First-principles data

compound; case; method; remark; Al 2p3/2 core-level binding energy (CLBE, from the surface's pre-adsorption vacuum level, aligned to one measured peak) [eV]
bare alpha-Al2O3 (0001); "surface Al atom (bonded to 3 O, and to F of the adsorbate; 0.6 Å above the adsorbate-free surface's top heavy atom) beside intact adsorbed MoF6, areal coverage of 0.73 per square nanometer"; PBEsol ΔSCF on r2SCAN+rVV10 geometries; "its lab check passed, but had no case like this; partly dissociated, with a bond stretched by over 18%; its calibration, in a metal, may not carry over; at best metastable, as a reacted form is lower; a bond of the surface opens"; 79.31